compound, symmetry, method, result
ZnLaSbO, P4/nmm, r2SCAN shifted to the HSE06 gap, long-wavelength refractive index 3.19; electronic part of the relative permittivity (εel) 10.2; refractive index n (λ = 589 nm) 3.83; double refraction at long wavelengths 0.163; birefringence Δn at 589 nm 0.474; energy at which direct absorption first reaches 1 per micrometre 2.04 eV
CuSrSb, I4_1md, r2SCAN+rVV10, real permittivity ε′ at 633 nm 10; imaginary part of the dielectric function at 633 nm 20
orthorhombic perovskite OsNaO3, -, DFT (r2SCAN), valence-band separation Ev1 − Ev2 within the VBM spin channel 0.00 eV
Zn12Dy, I4/mmm, DFT (r2SCAN), bulk modulus B0 96 GPa
C12H32S2Si4, P-1, r2SCAN+rVV10, shortest C–H distance 1.09 Å; shortest C–S distance 1.81 Å; shortest Si–C distance 1.88 Å
Zn2Pd2Zr2Mg, C2/m, DFT (r2SCAN), interband contribution to ε2 at 3 eV 9.3; interband contribution to ε2 at 5 eV 9.8
Ir2LaP, P6_222, DFT (r2SCAN), unscreened intraband plasma energy 2.25 eV; lowest bare plasma energy over all polarisations 1.76 eV; lowest plasmon frequency 14.44 eV; solar-weighted absorptance of an optically thick sample 49 %; light transmittance τv of a 10 nm layer 16 %; width of the hyperbolic frequency range 0.00 eV
Rh4TiSr2As3, P-4m2, DFT (r2SCAN), "abs. cross section per particle volume (small sphere in water, 400–700 nm) 15 μm²/μm³; abs. cross section per particle volume (small sphere in water, 700–1350 nm) 6.2 μm²/μm³"
Ba3PtS2, Immm, r2SCAN+rVV10, elastic constant C11 75.1 GPa; elastic constant C12 16.4 GPa; elastic constant C13 43.1 GPa; elastic constant C22 101 GPa; elastic constant C23 16.7 GPa; elastic constant C33 75.9 GPa
Ba2OsH6, Fm-3m, DFT (r2SCAN), bulk modulus B0 46 GPa
Co3Sn5Sb, P2/m, DFT (r2SCAN), Co 3d PDOS at EF (states/eV/Co atom) 0.77; Sn 5s PDOS at EF (states/eV/Sn atom) 0.034; Sn 5p PDOS at EF (states/eV/Sn atom) 0.23; Sb 5s PDOS at EF (states/eV/Sb atom) 0.039; Sb 5p PDOS at EF (states/eV/Sb atom) 0.30
In2Zr, I4_1/amd, DFT (r2SCAN), resistivity–mean free path product along the worst axis 33.2 ×10⁻¹⁶ Ω m²
La5Sb2NSe, P4/mmm, r2SCAN+rVV10, computed E_gap 0.00 eV
IrLaBa3O6, R-3c, DFT (r2SCAN), shear modulus G 48.4 GPa; Young's modulus 126 GPa; transverse contraction ratio 0.30; crystallographic density Dx 7.52 g cm⁻³; K 103 GPa; universal elastic anisotropy index 0.27
RhNi9Fe2, P4/mmm, DFT (r2SCAN), "free-carrier plasma frequency 5.79 eV; root-mean-square Fermi velocity 4.02 ×10⁵ m/s; figure of merit ρ0λ 8.52 ×10⁻¹⁶ Ω m²; ħω_p,min 5.64 eV; highest plasma frequency ωp in any direction 5.86 eV; product of bulk resistivity and mean free path (ρ0λ) along the optimal axis 7.91 ×10⁻¹⁶ Ω m²"
Pd5Lu3, Cmcm, DFT (r2SCAN), optical reflectivity R at 450 nm 47 %; optical reflectivity R at 550 nm 48 %; optical reflectivity R at 633 nm 52 %; optical reflectivity R at 650 nm 53 %
Zn5Se4S, P3m1, DFT (r2SCAN), ⟨q_Bader⟩(Zn) 0.86 e; ⟨q_Bader⟩(Se) -0.84 e; ⟨q_Bader⟩(S) -0.97 e
BaV2F12, C2, r2SCAN+rVV10, EFG tensor eigenvalue Vzz for Ba 3.39 ×10²¹ V/m²; η of the EFG at Ba 0.16; size of the Ba NMR quadrupolar coupling CQ 19.4 MHz; highest ν_NQR(Ba) 9.72 MHz; EFG tensor eigenvalue Vzz for V 0.74 ×10²¹ V/m²; η of the EFG at V 0.85
GaPt6V, P4/mmm, DFT (r2SCAN), total magnetic moment per atom 0.00 μB per atom
Al2Se3, P3m1, r2SCAN+rVV10, ⟨q_Bader⟩(Al) 2.22 e; ⟨q_Bader⟩(Se) -1.48 e
SnCuSeF, P4/nmm, DFT (r2SCAN), computed lowest direct energy gap with spin–orbit effects 1.35 eV
SrMo2O11Se2, P-1, r2SCAN+rVV10 shifted to the HSE06 gap, long-wavelength refractive index 2.06; electronic part of the relative permittivity (εel) 4.24; refractive index n (λ = 589 nm) 2.13; double refraction at long wavelengths 0.172; birefringence Δn at 589 nm 0.204; Abbe number Vd 20
GaMo3Ti4, Pmmm, DFT (r2SCAN), shortest Ti–Mo distance 2.62 Å; shortest Ti–Ga distance 2.77 Å
Sr2Ag2TeSeF2, P4mm, DFT (r2SCAN), formation energy from the elements -2.21 eV/atom
PdRh4La2Ge3, P-4m2, DFT (r2SCAN), interband contribution to ε2 at 3 eV 12; interband contribution to ε2 at 5 eV 7.6
LaMg6Ag4, P-6m2, DFT (r2SCAN), ⟨q_Bader⟩(La) 1.40 e; ⟨q_Bader⟩(Mg) 1.39 e; ⟨q_Bader⟩(Ag) -2.43 e
Na2LiMoCl6, R3, r2SCAN+U shifted to the HSE06 gap, energy at which direct absorption first reaches 1 per micrometre 4.05 eV; computed absorption edge offset above Eg 0.40 eV; energy at which direct absorption first reaches 10 per micrometre 5.12 eV; direct optical absorption coefficient α at λ = 589 nm 0.00 per μm; maximum theoretical PV efficiency for a 0.5-micrometer-thick absorber (direct absorption only) 0.0 %
Fe3Co5, Cmmm, DFT (r2SCAN), shear modulus G 109 GPa; Young's modulus 276 GPa; transverse contraction ratio 0.27; crystallographic density Dx 8.49 g cm⁻³; K 200 GPa; universal elastic anisotropy index 0.80
PuLiCs2Cl6, Fm-3m, hybrid DFT (HSE06), computed direct gap Eg^dir 3.73 eV
Zn3AuPt2Zr3, P-62m, DFT (r2SCAN), formation energy from the elements -0.81 eV/atom
Zn2K3F7, I4/mmm, DFT (r2SCAN), B/G 2.23; longitudinal sound velocity 5.24 km/s; vt 2.78 km/s; mean acoustic wave velocity 3.10 km/s; Debye temperature θD 380 K; minimum lattice thermal conductivity κ_min 1.0 W m-1 K-1
NiSrGe, P2_13, DFT (r2SCAN), Sr 4d PDOS at EF (states/eV/Sr atom) 0.17; Ni 3d PDOS at EF (states/eV/Ni atom) 0.20; Ge 4s PDOS at EF (states/eV/Ge atom) 0.011; Ge 4p PDOS at EF (states/eV/Ge atom) 0.22